## Rb2Mg(SeO4)2·6H2O in P21/c
DFT-r2SCAN results
bulk modulus: 25 GPa